Computed values

Compound	Symmetry	Case	Method	Remark	Result
hexagonal TaSi2	P6_222, No. 180	bismuth substituting for silicon	PBEsol on r2SCAN geometries	not checked against measurements	defect formation energy of dissolved Bi, chemical potentials fixed by bulk Bi and bulk Si 3.39 eV
hexagonal Ti	P6_3/mmc, No. 194	rhodium interstitial	r2SCAN	not checked against measurements	Rh defect formation energy (reference: elemental bulk Rh) 0.42 eV
ZrSi2	Cmcm	interstitial Cl, most stable site, Cl taken from Cl2 gas	RPBE on rescaled r2SCAN geometries	not checked against measurements	solution energy E_sol excluding zero-point energy 4.09 eV; impurity solution energy after r2SCAN zero-point correction 4.12 eV
trigonal Al3Ni2	P-3m1, No. 164	beryllium substituting for nickel, rich limits from the elemental reference phases or the onset of spontaneous vacancy formation, neglecting secondary compound phases	optB86b-vdW on r2SCAN geometries	not checked against measurements	solution energy of Be under Ni-rich conditions, relative to bulk Be 1.38 eV; solution energy of Be under Al-rich conditions, relative to bulk Be -0.16 eV
hexagonal NbSi2	P6_222, No. 180	C bound to the Si vacancy, 3 Si around C, vacancy creation plus C insertion, diamond and elemental Si reservoirs	r2SCAN+rVV10 on rescaled r2SCAN geometries	not checked against measurements	solution energy E_sol excluding zero-point energy 3.46 eV
an extra B atom in amorphous Mo2C	-	relaxed from the largest voids, mean over sites	PBEsol on r2SCAN geometries	not checked against measurements; a learned potential made the glass	formation energy in the B-rich limit (bulk B reference) -0.24 eV
hexagonal NbN	P-6m2, No. 187	nickel substituting for nitrogen, rich limits from the elemental reference phases or the onset of spontaneous vacancy formation, neglecting secondary compound phases	PBEsol on r2SCAN geometries	not checked against measurements	solution energy of Ni under Nb-rich conditions, relative to bulk Ni 4.61 eV; solution energy of Ni under N-rich conditions, relative to bulk Ni 7.28 eV
orthorhombic TiSi2	Fddd, No. 70	beryllium substituting for titanium, rich limits from the elemental reference phases or the onset of spontaneous vacancy formation, neglecting secondary compound phases	PBEsol on r2SCAN geometries	not checked against measurements	solution energy of Be under Ti-rich conditions, relative to bulk Be 3.82 eV; solution energy of Be under Si-rich conditions, relative to bulk Be 1.81 eV
tetragonal Al3Ru2	I4/mmm, No. 139	hafnium substituting for aluminum, energetically preferred site among the inequivalent ones	PBEsol on r2SCAN geometries	not checked against measurements	defect formation energy of dissolved Hf, chemical potentials fixed by bulk Hf and bulk Al -0.36 eV
tetragonal WSi2	I4/mmm, No. 139	sulfur interstitial, lowest-energy site, S coordinated by 6 Si and 2 W, S from H2S with H2 as by-product	r2SCAN	not checked against measurements	solution energy E_sol excluding zero-point energy 7.40 eV; heat of solution with zero-point correction 7.35 eV
excess Co atom in non-crystalline Na2Si2O5	-	+3 charge state, Fermi level at the middle of the gap, averaged over supercells using the most stable site in each	HSE06 on r2SCAN geometries	not checked against measurements; a learned potential made the glass	solution energy relative to a free Co atom -0.73 eV
cubic AlRh	Pm-3m, No. 221	molybdenum substituting for aluminum, rich limits from the elemental reference phases or the onset of spontaneous vacancy formation, neglecting secondary compound phases	optB86b-vdW on r2SCAN geometries	not checked against measurements	solution energy of Mo under Rh-rich conditions, relative to bulk Mo 1.58 eV; solution energy of Mo under Al-rich conditions, relative to bulk Mo 3.31 eV
excess Mn atom in non-crystalline Al2O3	-	+1 charge state, Fermi level at the middle of the gap, averaged over supercells using the most stable site in each	r2SCAN	not checked against measurements; a learned potential made the glass; charge or spin leaves the guest in some cells	formation energy in the Mn-rich limit (bulk Mn reference) 1.16 eV; solution energy relative to a free Mn atom -2.07 eV
V2AlC	P63/mmc	Na on V's site	PBEsol on r2SCAN geometries	not checked against measurements	defect formation energy of dissolved Na, chemical potentials fixed by bulk Na and bulk V 4.31 eV
hexagonal Ta5N6	P6_3/mcm, No. 193	gallium interstitial	r2SCAN	not checked against measurements; the ideal crystal is unstable in this method	Ga defect formation energy (reference: elemental bulk Ga) 3.22 eV
hexagonal VN	P-6m2, No. 187	tantalum substituting for vanadium	r2SCAN	not checked against measurements	defect formation energy of dissolved Ta, chemical potentials fixed by bulk Ta and bulk V 0.49 eV
NiSi	Pnma	La on Ni's site, rich limits set by the pure elements or spontaneous vacancies, ignoring other compounds	optB86b-vdW on r2SCAN geometries	not checked against measurements	solution energy of La under Ni-rich conditions, relative to bulk La 4.55 eV; solution energy of La under Si-rich conditions, relative to bulk La 3.57 eV
tetragonal IrO2	P4_2/mnm, No. 136	cobalt substituting for iridium	optB86b-vdW on r2SCAN geometries	not checked against measurements	defect formation energy of dissolved Co, chemical potentials fixed by bulk Co and bulk Ir -0.45 eV
excess Ir atom in non-crystalline Hf2Si2O5N2	-	+3 charge state, Fermi level at the middle of the gap, averaged over supercells using the most stable site in each	r2SCAN	not checked against measurements; a learned potential made the glass	formation energy in the Ir-rich limit (bulk Ir reference) 4.94 eV; solution energy relative to a free Ir atom -2.16 eV
a-CaMgSi2O6	-	one H2 molecule, energetically preferred site in one glass model, centered 2.13 Å from the nearest atom of the unperturbed network, closest approach H–O at 2.17 Å	r2SCAN+rVV10	not checked against measurements; a learned potential made the glass; bonds of the glass change	incorporation energy relative to the isolated gas species (negative if bound) 0.00 eV; solution-energy zero-point correction ΔE_ZPE 0.15 eV
CoSi2	Fm-3m	Pd on Co's site, rich limits set by the pure elements or spontaneous vacancies, ignoring other compounds	optB86b-vdW on r2SCAN geometries	not checked against measurements	solution energy of Pd under Co-rich conditions, relative to bulk Pd 0.72 eV; solution energy of Pd under Si-rich conditions, relative to bulk Pd -0.62 eV
hexagonal MoP	P-6m2, No. 187	palladium substituting for molybdenum	RPBE on r2SCAN geometries	not checked against measurements	defect formation energy of dissolved Pd, chemical potentials fixed by bulk Pd and bulk Mo 1.65 eV
cubic TiN	Fm-3m, No. 225	tin interstitial	optB86b-vdW on r2SCAN geometries	not checked against measurements; it pushes an atom of N off its site	Sn defect formation energy (reference: elemental bulk Sn) 14.63 eV
Ti2CN	I41/amd	Pt on Ti's site, an ordered alloy	RPBE on r2SCAN geometries	not checked against measurements	defect formation energy of dissolved Pt, chemical potentials fixed by bulk Pt and bulk Ti 6.27 eV
excess Rh atom in non-crystalline Zr2Al2O7	-	-1 charge state, Fermi level at the middle of the gap, averaged over supercells using the most stable site in each	DD-PBE0 on r2SCAN geometries	not checked against measurements; a learned potential made the glass	solution energy relative to a free Rh atom -0.74 eV
cubic RuSi	Pm-3m, No. 221	silver substituting for silicon, rich limits from the elemental reference phases or the onset of spontaneous vacancy formation, neglecting secondary compound phases	optB86b-vdW on r2SCAN geometries	not checked against measurements; may not be converged with the cell's size	solution energy of Ag under Ru-rich conditions, relative to bulk Ag 1.53 eV; solution energy of Ag under Si-rich conditions, relative to bulk Ag 2.13 eV
a-Al3O3N	-	one N2 molecule, energetically preferred site in one glass model, centered 1.58 Å from the nearest atom of the unperturbed network, closest approach N–Al at 2.13 Å	rev-vdW-DF2 on r2SCAN+rVV10 geometries	not checked against measurements; a learned potential made the glass; bonds of the glass change; for the intact gas, which may also react with the glass	incorporation energy relative to the isolated gas species (negative if bound) 1.71 eV
tetragonal Al3Nb	I4/mmm, No. 139	palladium substituting for aluminum, energetically preferred site among the inequivalent ones	r2SCAN	not checked against measurements	defect formation energy of dissolved Pd, chemical potentials fixed by bulk Pd and bulk Al -0.01 eV
tetragonal TaTiN2	I4_1/amd, No. 141	manganese substituting for titanium, alloy with an ordered atomic arrangement	optB86b-vdW on r2SCAN geometries	not checked against measurements	defect formation energy of dissolved Mn, chemical potentials fixed by bulk Mn and bulk Ti 3.12 eV
an extra Y atom in amorphous SiO2 with one OH group to six Si	-	charge +3, Fermi level at mid-gap, mean over cells' lowest sites	DD-PBE0 on r2SCAN geometries	not checked against measurements; the glass is a bond-switching model	solution energy relative to a free Y atom -6.45 eV
RuAl	Pm-3m	Sb on Al's site	PBEsol on r2SCAN geometries	not checked against measurements	defect formation energy of dissolved Sb, chemical potentials fixed by bulk Sb and bulk Al 0.84 eV
tetragonal Ti2N	P4_2/mnm, No. 136	chlorine interstitial, ground-state site, Cl source gas: Cl2	RPBE on rescaled r2SCAN geometries	not checked against measurements; the lowest interstitial has a host atom off its site, which may take a high barrier to reach; in the undisturbed crystal it would dissolve less, bind to vacancies more strongly and perhaps move faster	solution energy E_sol excluding zero-point energy 2.12 eV; impurity solution energy after r2SCAN zero-point correction 2.18 eV